## the 180° domain wall on (100) in polar orthorhombic (Pca21) ZrO2, with the tetragonal pattern reversed and the polar layers in register, at +1% biaxial strain across the polar axis
r2SCAN+rVV10 results
⟨d(Zr)⟩ in the domain interior: 2.170 Å
average bond length of Zr at the domain wall: 2.181 Å
mean Zr bond length at the transition state for domain-wall motion: 2.171 Å

## 180° DW on (100) in o-Zr₀.₇₅Hf₀.₂₅O₂ (Pca21), with the tetragonal pattern reversed and the polar layers in register, cations ordered with one Hf in each 12-atom cell
r2SCAN+rVV10 results
⟨d(Zr)⟩ in the domain interior: 2.160 Å
⟨d(Hf)⟩ in the domain interior: 2.144 Å
average bond length of Zr at the domain wall: 2.175 Å
average bond length of Hf at the domain wall: 2.147 Å
mean Hf bond length at the transition state for domain-wall motion: 2.125 Å
mean Zr bond length at the transition state for domain-wall motion: 2.168 Å